## BaY2Rh9 (R-3m)
r2SCAN results
unscreened Drude plasma frequency ħω_p: 3.50 eV
lowest bare plasma energy over all polarisations: 3.10 eV
ħω of the lowest plasmon: 10.08 eV
−Re(ε)/Im(ε) at a wavelength of 633 nm: 0.46
absorptance averaged over the solar spectrum in the opaque limit: 32 %
VLT (10 nm film): 18 %

## Y4Bi2PTe (P2/m, No. 10)
r²SCAN+rVV10 results
unscreened Drude plasma frequency ħω_p: 3.38 eV
lowest bare plasma energy over all polarisations: 3.27 eV
ħω of the lowest plasmon: 15.43 eV
absorptance averaged over the solar spectrum in the opaque limit: 63 %
VLT (10 nm film): 43 %
hyperbolic bandwidth: 0.00 eV

## Ba2MgPt4Ga3 (P-4m2)
r2SCAN results
unscreened Drude plasma frequency ħω_p: 4.58 eV
lowest bare plasma energy over all polarisations: 3.66 eV
ħω of the lowest plasmon: 11.85 eV
−Re(ε)/Im(ε) at a wavelength of 633 nm: 0.33
absorptance averaged over the solar spectrum in the opaque limit: 38 %
VLT (10 nm film): 36 %

## Ca2Pt3Cu (P63/mmc)
r2SCAN results
unscreened Drude plasma frequency ħω_p: 3.60 eV
lowest bare plasma energy over all polarisations: 3.00 eV
−Re(ε)/Im(ε) at a wavelength of 633 nm: 0.07
absorptance averaged over the solar spectrum in the opaque limit: 43 %
VLT (10 nm film): 25 %
hyperbolic bandwidth: 0.00 eV

## Sc3RhGaAl2Si2 (Amm2, No. 38)
r2SCAN results
unscreened Drude plasma frequency ħω_p: 2.83 eV
ħω of the lowest plasmon: 16.10 eV
absorptance averaged over the solar spectrum in the opaque limit: 50 %
VLT (10 nm film): 23 %
hyperbolic bandwidth: 0.00 eV
average interband ε₂ between 800 and 2500 nm: 19

## Mg8Au6Al (R-3, No. 148)
r2SCAN results
unscreened Drude plasma frequency ħω_p: 4.84 eV
lowest bare plasma energy over all polarisations: 4.14 eV
ħω of the lowest plasmon: 8.82 eV
−Re(ε)/Im(ε) at a wavelength of 633 nm: 0.32
absorptance averaged over the solar spectrum in the opaque limit: 33 %
VLT (10 nm film): 22 %

## MgPd9Te2 (P4/mmm)
r2SCAN results
unscreened Drude plasma frequency ħω_p: 2.88 eV
lowest bare plasma energy over all polarisations: 1.66 eV
−Re(ε)/Im(ε) at a wavelength of 633 nm: 0.23
absorptance averaged over the solar spectrum in the opaque limit: 38 %
VLT (10 nm film): 18 %
hyperbolic bandwidth: 0.00 eV

## Mg4RhPt3 (I4/mmm, No. 139)
r2SCAN results
unscreened Drude plasma frequency ħω_p: 5.67 eV
lowest bare plasma energy over all polarisations: 5.50 eV
ħω of the lowest plasmon: 15.74 eV
−Re(ε)/Im(ε) at a wavelength of 633 nm: 0.65
absorptance averaged over the solar spectrum in the opaque limit: 31 %
VLT (10 nm film): 27 %

## CeFeSi (P4/nmm, No. 129)
r2SCAN results
unscreened Drude plasma frequency ħω_p: 2.06 eV
ħω of the lowest plasmon: 15.38 eV
absorptance averaged over the solar spectrum in the opaque limit: 47 %
VLT (10 nm film): 31 %
average interband ε₂ between 800 and 2500 nm: 37

## Y6CTe5 (C2/m, No. 12)
r²SCAN+rVV10 results
unscreened Drude plasma frequency ħω_p: 2.86 eV
lowest bare plasma energy over all polarisations: 2.74 eV
ħω of the lowest plasmon: 0.93 eV
photon-energy span of the clear window above the plasmon: 0.00 eV
absorptance averaged over the solar spectrum in the opaque limit: 66 %
VLT (10 nm film): 67 %

## NiSbP (P21/c, No. 14)
r2SCAN results
unscreened Drude plasma frequency ħω_p: 3.40 eV
lowest bare plasma energy over all polarisations: 3.07 eV
ħω of the lowest plasmon: 19.01 eV
absorptance averaged over the solar spectrum in the opaque limit: 43 %
VLT (10 nm film): 13 %
hyperbolic bandwidth: 0.00 eV

## SrMgGa3 (Cmcm, No. 63)
r2SCAN results
unscreened Drude plasma frequency ħω_p: 4.13 eV
lowest bare plasma energy over all polarisations: 2.94 eV
ħω of the lowest plasmon: 12.24 eV
absorptance averaged over the solar spectrum in the opaque limit: 47 %
VLT (10 nm film): 28 %
hyperbolic bandwidth: 0.00 eV

## CaAgSn2Te4 (P2/m, No. 10)
r²SCAN+rVV10 results
unscreened Drude plasma frequency ħω_p: 2.55 eV
lowest bare plasma energy over all polarisations: 2.25 eV
ħω of the lowest plasmon: 14.25 eV
absorptance averaged over the solar spectrum in the opaque limit: 59 %
VLT (10 nm film): 30 %
hyperbolic bandwidth: 0.00 eV

## Sr2NiRhZn6 (Fm-3m, No. 225)
r2SCAN results
unscreened Drude plasma frequency ħω_p: 3.74 eV
ħω of the lowest plasmon: 12.25 eV
absorptance averaged over the solar spectrum in the opaque limit: 54 %
VLT (10 nm film): 40 %
average interband ε₂ between 800 and 2500 nm: 13

## Sc4RuCu2 (R-3m, No. 166)
r2SCAN results
unscreened Drude plasma frequency ħω_p: 3.48 eV
ħω of the lowest plasmon: 12.93 eV
absorptance averaged over the solar spectrum in the opaque limit: 46 %
VLT (10 nm film): 31 %
hyperbolic bandwidth: 0.00 eV
average interband ε₂ between 800 and 2500 nm: 34

## ZrTa3Co2 (Fmm2, No. 42)
r2SCAN results
unscreened Drude plasma frequency ħω_p: 2.98 eV
lowest bare plasma energy over all polarisations: 2.65 eV
ħω of the lowest plasmon: 19.95 eV
−Re(ε)/Im(ε) at a wavelength of 633 nm: 0.14
absorptance averaged over the solar spectrum in the opaque limit: 37 %
VLT (10 nm film): 18 %

## BaCu4Al8 (I4/mmm, No. 139)
r2SCAN results
unscreened Drude plasma frequency ħω_p: 4.64 eV
ħω of the lowest plasmon: 14.31 eV
−Re(ε)/Im(ε) at a wavelength of 633 nm: 0.14
absorptance averaged over the solar spectrum in the opaque limit: 32 %
VLT (10 nm film): 11 %
hyperbolic bandwidth: 0.00 eV

## NbMnCoRu (F-43m, No. 216)
r2SCAN results
unscreened Drude plasma frequency ħω_p: 2.73 eV
ħω of the lowest plasmon: 9.72 eV
absorptance averaged over the solar spectrum in the opaque limit: 43 %
VLT (10 nm film): 14 %
average interband ε₂ between 800 and 2500 nm: 36

## Co3Al3Si (R-3m, No. 166)
r2SCAN results
unscreened Drude plasma frequency ħω_p: 5.48 eV
lowest bare plasma energy over all polarisations: 5.42 eV
−Re(ε)/Im(ε) at a wavelength of 633 nm: 0.28
absorptance averaged over the solar spectrum in the opaque limit: 44 %
VLT (10 nm film): 40 %
average interband ε₂ between 800 and 2500 nm: 19

## TaPtS5 (Cmcm, No. 63)
r²SCAN+rVV10 results
unscreened Drude plasma frequency ħω_p: 2.44 eV
lowest bare plasma energy over all polarisations: 0.50 eV
ħω of the lowest plasmon: 10.00 eV
absorptance averaged over the solar spectrum in the opaque limit: 60 %
VLT (10 nm film): 40 %
hyperbolic bandwidth: 0.16 eV

## ScCuZn (P-6m2, No. 187)
r2SCAN results
unscreened Drude plasma frequency ħω_p: 4.79 eV
lowest bare plasma energy over all polarisations: 4.36 eV
ħω of the lowest plasmon: 12.90 eV
−Re(ε)/Im(ε) at a wavelength of 633 nm: 1.1
absorptance averaged over the solar spectrum in the opaque limit: 34 %
VLT (10 nm film): 41 %

## RhPtGa4 (P4/mmm, No. 123)
r2SCAN results
unscreened Drude plasma frequency ħω_p: 7.72 eV
ħω of the lowest plasmon: 14.92 eV
−Re(ε)/Im(ε) at a wavelength of 633 nm: 2.3
absorptance averaged over the solar spectrum in the opaque limit: 25 %
VLT (10 nm film): 49 %
hyperbolic bandwidth: 0.00 eV

## BiSc2WO8 (Cmmm, No. 65)
r2SCAN results
unscreened Drude plasma frequency ħω_p: 2.79 eV
lowest bare plasma energy over all polarisations: 0.15 eV
ħω of the lowest plasmon: 1.35 eV
interband transition threshold: 2.00 eV
photon-energy span of the clear window above the plasmon: 0.65 eV
absorptance averaged over the solar spectrum in the opaque limit: 73 %

## YIrSi (P21/c, No. 14)
r2SCAN results
unscreened Drude plasma frequency ħω_p: 1.71 eV
lowest bare plasma energy over all polarisations: 1.57 eV
ħω of the lowest plasmon: 17.59 eV
absorptance averaged over the solar spectrum in the opaque limit: 50 %
VLT (10 nm film): 25 %
hyperbolic bandwidth: 0.00 eV